With PBE, we obtain for a neutral O-site vacancy (VO) in a sheet of hafnium dioxide (36-atom cell) a thickness between the outermost atoms of 1.986 Å, an average outward displacement of the defect's nearest neighbors of 0.029 Å and a maximum atomic displacement in the host lattice of 0.051 Å.
Calculations on orthorhombic MoReS2Te2 (110) [No. 44] (10.0 Å film) with RPBE yield an ionization potential of 4.45 eV.
Calculations on a (100) surface slab of TaW (about 11 Å thick, with Mo for the outermost Ta) with LDA yield a work function of 4.38 eV.
Calculations on monoclinic CoCuTe4 (001) [No. 14] (9.5 Å film) with PBE yield a N(E) within ~0.2 eV of EF of 0.670 states/eV per atom.
With PBEsol, we obtain for neutral Co on the Nb site (CoNb) in L12 Co3Nb [No. 221] (32-atom cell, Co-rich) a defect formation energy of 1.11 eV.
With r²SCAN, we obtain for monoclinic CuInSSe (010) [No. 9] (4.0 Å film) a surface energy γ of 0.39 J/m².
Calculations on cubic Mg3O4Zn [No. 221] with rigid-ion Morse (force field) yield a V/N of 9.4 Å³/atom.
With PBE, we obtain for monoclinic AlN4Sc2Y [No. 10] an E_form of -1.51 eV/atom.
With PBEsol, we obtain for rhombohedral MgO2Zn (11-20) [No. 166] (7.5 Å film) a surface energy γ of 1.92 J/m².
Calculations on rock-salt sodium fluoride [No. 225] with PW91 yield a calculated maximum gap around the Fermi energy of 6.101 eV and a calculated gap between the highest occupied and lowest unoccupied levels of 6.101 eV. Experimentally, it has a band gap of 11.5 eV (approximate).
Calculations on monoclinic GePt2Si [No. 11] with PBEsol yield an a-axis length of 5.656 Å, a b of 3.643 Å, a lattice parameter c of 6.041 Å, a crystal density of 13.10 g/cm³, an average nearest-neighbor distance of 2.441 Å and a conventional unit-cell parameter β of 90.28 °.
Calculations on the (10-10) surface of wurtzite InN [P63mc] (12.3 Å film) with HSE06 yield a calculated minimum direct band gap of 0.908 eV. When bulk InN (wurtzite, P63mc) is measured, the band gap is 0.7 eV (298 K, approximate).